Computed values

Compound & Symmetry & Theory & Result \\
\hline
ordered CaCuSb$_{0.5}$P$_{0.5}$ & P-6m2, hexagonal & HSE06 & calculated min. direct gap 0.67 eV; bandgap calculated with spin–orbit coupling (SOC) 0.00 eV \\
CaLaGa3 & Cmcm & r2SCAN & lightness (L*) 76; CIE a* -1; CIE b* 2; metric chroma C*$_{ab}$ 3 \\
Mg$_{14}$ZrNi & P-6m2, hexagonal & r2SCAN & unscreened Drude plasma frequency ħω_p 3.58 eV; smallest principal Drude plasma energy ħω_p 2.29 eV; lowest plasmon energy 11.65 eV; quasi-static Q$_{LSPR}$ (−ε$_{1}$/ε$_{2}$) at 633 nm 0.88; α$_{s}$ (opaque sample) 25 %; daylight transmittance of a 10 nm film 20 % \\
Pd$_{4}$AlGe & Pmc2$_{1}$, orthorhombic & r2SCAN & n(Ge 4p) per atom summed over filled states 2.7; band center ε_4p − E$_{F}$ of occupied Ge states -4.28 eV \\
RbH$_{5}$P$_{2}$O$_{8}$ (rubidium pentahydrogen diphosphate) & C2/c, monoclinic & r2SCAN shifted to the HSE06 gap & absorption threshold for vertical transitions at α = 1 μm⁻¹ 8.55 eV; calculated absorption onset relative to the band gap 0.93 eV; absorption threshold for vertical transitions at α = 10 μm⁻¹ 9.30 eV; α$_{direct}$ at λ = 589 nm 0.00 per μm; ideal solar cell efficiency η (thickness L = 0.5 μm, direct absorption) 0.0 % \\
SrCr$_{2}$O$_{4}$ & P2$_{1}$/m, monoclinic & HSE06 & largest sphere-integrated Cr moment magnitude 2.46 μ_B \\
ZrCu$_{2}$Zn$_{10}$ & Fmmm, orthorhombic & r2SCAN & dip position in the reflection spectrum 480 nm; reflectivity at the bottom of the spectral dip 51 % \\
C$_{9}$H$_{10}$EuNO$_{12}$ & P-1, triclinic & r2SCAN+rVV10 & onset of opposite-spin states below the top of the valence band 0.08 eV; energy of the other spin channel's band edge above the conduction band minimum 2.88 eV \\